Calculated properties

1. CoCu<sub>2</sub>Au<sub>3</sub>In<sub>6</sub> [P2/m]: PBE volume 21.1 Å3/atom